| Crystal | System | Theory | Remark | Result |
|---|---|---|---|---|
| HBr-covered rutile TiO2(110) (1.7 HBr/nm², initially bare) | 1.15 nm² cell | r2SCAN+rVV10 | sensitive to the slab's thickness | mean Bader charge (added Br bonded to 1 Ti) -0.54 e; mean Br-Ti bond length (added Br bonded to 1 Ti) 2.444 Å |
| initially bare β-Si3N4(10-10) surface after substitution of 3 F for each of 0.8 N atoms per nm² | 1.32 nm² cell | r2SCAN+rVV10 | a rebuilt layer, which a real surface needn't reach | mean Bader charge (added F bonded to 1 Si) -0.87 e; mean F-Si bond length (added F bonded to 1 Si) 1.579 Å |
| Si(100)-(2×1):H (one H on each dimer atom) after adsorbing 0.8 HCl per nm² | 1.18 nm² cell | r2SCAN+rVV10 | a rebuilt layer, which a real surface needn't reach | mean Bader charge (added H bonded to 1 Si) -0.67 e; mean H-Si bond length (added H bonded to 1 Si) 1.493 Å |
| initially clean w-ZnO(10-10) with 17.9 × 10¹⁴ adsorbed H atoms/cm² | 1.34 nm² cell | r2SCAN+rVV10 | a rebuilt layer, which a real surface needn't reach | mean Bader charge (added H bonded to 1 O) 0.60 e; mean H-O bond length (added H bonded to 1 O) 0.971 Å |
| AlN(10-10), with one NH2 on each top Al and one H on each top N, after adsorbing 2.2 HF per nm² | 0.93 nm² cell | r2SCAN+rVV10 | - | mean Bader charge (added F bonded to 1 Al) -0.90 e; mean F-Al bond length (added F bonded to 1 Al) 1.690 Å |
| initially bare bixbyite Y2O3(111), after adsorbing 1.5 HF per nm² | 1.94 nm² cell | r2SCAN+rVV10 | - | mean Bader charge (added H bonded to 1 O) 0.56 e; mean H-O bond length (added H bonded to 1 O) 0.961 Å |
| a rearranged form of amorphous SiO2 with F, after replacing 2.8 O per nm² by 2 F each | 1.45 nm² cell | r2SCAN+rVV10 | one patch of a glass that a learned potential made | mean Bader charge (added F bonded to 1 Si) -0.86 e; mean F-Si bond length (added F bonded to 1 Si) 1.572 Å |
| amorphous HfO2 with 7.5 HCl nm⁻² adsorbed on the clean surface | 1.20 nm² cell | r2SCAN+rVV10 | a rebuilt layer, which a real surface needn't reach; one patch of a glass that a learned potential made | mean Bader charge (added H bonded to 1 O) 0.62 e; mean H-O bond length (added H bonded to 1 O) 0.974 Å |